{"formula": "methylated amorphous SiO2 (a model of SiOCH), with 2.8 Si-CH3 and 1.4 OH per nm²", "case": "reaction O-H* + Ru(EtCp)(dmpd) → O-Ru(EtCp)* + Hdmpd (Ru(EtCp)(dmpd) = (2,4-dimethylpentadienyl)(ethylcyclopentadienyl)ruthenium) at a full inhibitor layer of acetic acid (bound by AcOH + OH* → C2H3O2* + H2O; 0.7 per nm²), 1.45 nm² cell, gas at 10 Pa", "xc": "transition-state theory on optB88-vdW//r2SCAN+rVV10", "remark": "not checked against measurements; one patch of a glass that a learned potential made; the slab may have a lower form; with estimated vibrations", "−kB d ln k_des/d(1/T) of the gaseous product at 250 °C [eV]": 1.39, "log10[k_des(product) (s⁻¹)] at 250 °C": 6.3}
{"formula": "Al adsorbed on free-standing single-layer GaSe", "xc": "r2SCAN+rVV10+SOC", "remark": "such values missed their lab check", "(2+/+) defect level above the top of the valence band [eV]": -0.75, "(2+/+) defect level below the bottom of the conduction band [eV]": 3.32, "absolute (+2/+1) transition level (vacuum level = 0) [eV]": -6.81, "(+/-) defect level above the top of the valence band [eV]": 1.91, "(+/-) defect level below the bottom of the conduction band [eV]": 0.66, "absolute (+1/-1) transition level (vacuum level = 0) [eV]": -4.15}
{"formula": "gamma-InSe", "sg": "R3m, rhombohedral", "case": "F incorporated on the Se sublattice, Wyckoff 3a site with 3 In neighbours, mean distance 2.65 Å, chemical potentials set to the elemental phases", "xc": "r2SCAN+rVV10 with HSE06 band edges", "remark": "not checked against measurements", "midgap formation energy [eV]": -1.38, "lowest-formation-energy charge state at midgap [e]": 1}
{"formula": "Ta2C", "sg": "P-3m1, trigonal", "case": "solute Cu atoms, element-rich limits at μi = μi(pure element) or where a vacancy formation energy reaches zero, other compounds neglected", "xc": "PBEsol on r2SCAN geometries", "remark": "not checked against measurements", "activation energy for interstitial diffusion at equilibrium under Ta-rich conditions, referenced to the most stable site [eV]": 3.85, "activation energy for interstitial diffusion at equilibrium under C-rich conditions, referenced to the most stable site [eV]": 4.85}
{"formula": "an isolated pair of neutral Mg and Au atoms", "case": "lowest electronic state found, positive if the Au end is positive", "xc": "scalar-relativistic r2SCAN", "dipole moment at a separation of 0.25 Å [D]": -3.01, "dipole moment at a separation of 0.3 Å [D]": -4.25, "dipole moment at a separation of 0.35 Å [D]": -2.41, "dipole moment at a separation of 0.4 Å [D]": 0.81, "dipole moment at a separation of 0.45 Å [D]": -0.69, "dipole moment at a separation of 0.5 Å [D]": 0.38}
{"formula": "AuAl", "sg": "P21/m, monoclinic", "case": "Al antisite on the Au site, β = 92° cell setting, Wyckoff site with 2 equivalent positions per conventional cell, site symmetry m, lowest among such forms found", "xc": "RPBE + dilute-defect thermodynamics", "remark": "not checked against measurements", "effective defect formation energy E_f,eff from the local Arrhenius slope of concentration at 300 °C, stoichiometric compound [eV]": 0.68, "effective formation energy at 300 °C with 0.2 at.% excess Al [eV]": -0.01, "effective formation energy at 300 °C with 0.2 at.% excess Au [eV]": 1.80}
{"formula": "4H-SiC", "case": "native C interstitial, 4H, q = +2, Cs symmetry", "xc": "HSE06 at r2SCAN's lattice", "C–C bond length at the defect [Å]": 1.259}
{"formula": "gas-phase reaction WF5(OtBu) → WF5 + OtBu", "xc": "a collision-limit estimate on ωB97M(2)//PBE0-D3(BJ)", "remark": "not checked against measurements", "log₁₀ of the upper-bound high-pressure-limit rate coefficient in s⁻¹ at 200 °C": -24.8, "log₁₀ of the upper-bound high-pressure-limit rate coefficient in s⁻¹ at 300 °C": -17.0, "log₁₀ of the upper-bound high-pressure-limit rate coefficient in s⁻¹ at 400 °C": -11.5}
{"formula": "gas-phase reaction CH3CHNCH3 → CH3CHN + CH3", "xc": "a collision-limit estimate on ωB97M-V//PBE0-D3(BJ) with Lindemann falloff", "remark": "not checked against measurements", "common logarithm of an upper bound to k in s⁻¹ at 300 °C, N2 bath gas at 100 Pa": -9.6}
{"formula": "hexagonal Ni2Si", "case": "structure optimized with r2SCAN", "xc": "HSE06 + Boltzmann transport with a constant mean free path", "remark": "not checked against measurements; the lattice has imaginary phonons at 295 K in one or more functionals", "three-axis average of the transverse orbital MR at a field-mean free path product of 100 T nm [%]": 0.86, "three-axis average of the transverse orbital MR at a field-mean free path product of 1000 T nm [%]": 18, "longitudinal orbital magnetoresistance Δρ/ρ at Bℓ = 100 T nm, averaged over three axes [%]": 0.39, "longitudinal orbital magnetoresistance Δρ/ρ at Bℓ = 1000 T nm, averaged over three axes [%]": 8.1}
{"formula": "aqueous cleavage of the Si-N bond of Si(NH2)3-N(SiH3)2 (a cluster model of silicon nitride) by acetic acid", "case": "microsolvated by 3 extra waters, 1 mol/L etchant, associative route", "xc": "PBE0-D3(BJ)/SMD//B3LYP-D4", "remark": "this method missed its lab check; the change with temperature is unreliable; probably overstates the barrier, as another protonated group would leave first; ωB97M-V's Si-N barriers are far below those from measured etch rates", "log10 of the reaction rate per bond in 1/s from the Eyring equation at 80 °C with 1 M etchant": -3.2}
{"formula": "the gas-phase dissociation SiCl2(NH2)2 → SiCl(NH2)2 + Cl", "xc": "ωB97M-V//ωB97X-D3(BJ)", "remark": "not checked against measurements", "bond dissociation energy (BDE) at 0 K [eV]": 5.04}
{"formula": "adsorbed TaCl5 on Al-terminated Al3Ta(110)", "xc": "rev-vdW-DF2", "remark": "this method missed its lab check", "energy of adsorption (negative = exothermic) [eV]": -2.30, "E_form (ref. Ta(s), HCl(g), H2(g)) [eV]": -6.26}
{"formula": "gas-phase DEA reaction VF5 + e⁻ → VF4⁻ + F", "xc": "B2GP-PLYP-D3(BJ)//ωB97X-D3(BJ)", "remark": "not checked against measurements", "thermodynamic threshold (T = 0 K) [eV]": -0.27}
{"formula": "La-doped HfO2/SiO2 on Si(001)", "case": "O atom (bonded to 2 Si at 1.62 Å with an angle of 151°; 2.7 Å into the amorphous SiO2 from the Si/SiO2 interface at the channel's upper face) in a stack", "xc": "HSE06 ΔSCF", "remark": "atoms' shifts narrowly missed their lab check; one small model of the interface", "O 1s core-level shift relative to the mean binding energy inside the amorphous SiO2 on the channel's top face [eV]": -0.08}
{"formula": "NaCl-type GaN with Y substituting 41.7% of the cations", "case": "zero stress, one Ga28Y20N48 special quasirandom structure (SQS)", "xc": "HSE06 on r2SCAN+rVV10 geometries", "remark": "not checked against measurements", "valence-band maximum relative to that of the wurtzite phase, aligned at the anions [eV]": 0.53, "E_CBM − E_CBM(wurtzite), aligned at the anions [eV]": 0.15}